Task: estimate the r2SCAN+rVV10 result for a loss peak (mostly the scissor of NH2 bonded to Si) in the infrared difference spectrum (after less before, reacting groups only, field normal to the surface, 20 cm-1 line width) of the step Mo(CO)6 → Mo(CO)5* + CO on β-Si3N4(0001) with 6.0 NH2/nm² and 6.0 NH/nm² (1.5 nm² cell) (remark: such values missed their lab check in r2SCAN+rVV10; the product may have lower forms).
Answer: ν̃_harm 1534 cm⁻¹

Task: estimate the PBEsol result for the band of the Si-Si stretch of Si bonded to two Si (mixed with the motion of the slab's own bonds; one mode per cell) at the reacting site after the step SiH2* → Si* + H2(g) (bridging the two atoms of one dimer (Si and Si)) on otherwise clean Si(001)-(2×1) surface (2.4 nm² cell) (remark: the product may have lower forms).
Answer: ν̃_harm 463 cm⁻¹

Q: What does rev-vdW-DF2 give for the band of the Si-O stretch of O bonded to Hf and Si (mixed with the Hf-O stretch of O bonded to Hf and Si; one mode per cell) at the reacting site before the step Hf-O-H* + HfCl4 → Hf-O-HfCl3* + HCl (earlier: HfCl4 binds at O-H and loses Cl as HCl, then H2O replaces the grafted group's Cl with OH, releasing HCl (three times)) on hydroxylated α-cristobalite SiO2(101) (single silanols, 4.9 OH/nm²) (1.6 nm² cell) (remark: such values missed their lab check in r2SCAN+rVV10)?
A: The ν̃_harm is 1021 cm⁻¹.

Q: What does HSE06 at r2SCAN's lattice give for S on O's site next to interstitial H in monoclinic HfO2 (P21/c) (charge -1, at a 3-fold site of O, C1 symmetry, local vibrational mode: the 3rd highest of 3)?
A: The ν_harm is 939 cm⁻¹.

Q: What does RPBE at r2SCAN's lattice give for hydrogen in an interstitial position adjacent to a fluorine substitutional on oxygen (H_i–F_O) in α-aluminum(III) oxide (R-3c) (charge -2, C1 symmetry, local vibrational mode: the highest of 3, an asymmetric Al-H-Al stretch) (remark: rough, as the stretch pulls hard on its neighbours)?
A: The harmonic frequency calculated in the 80-atom host supercell with one k-point is 2404 cm⁻¹.

Task: estimate the HSE06 at r2SCAN's lattice result for the carbon self-interstitial adjacent to an aluminum substitutional on silicon (C_i–Al_Si) in 4H-carborundum (4H polytype, charge -1, Cs symmetry, local vibrational mode: the highest of 2, mainly a stretch of C-C).
Answer: ν_harm 1606 cm⁻¹